Computed values

DFT-r2SCAN run on RbKTiCl6 in F-43m, neutral K-on-Rb antisite, 36-atom cell, from the pure elements (remark: doubtful: it includes the strain energy of another functional's geometry) finished: formation enthalpy = 0.13 eV
SevenNet-0 (machine-learned potential) run on K2La2SiC3O12 in Pm finished: volume = 14.7 Å³ per atom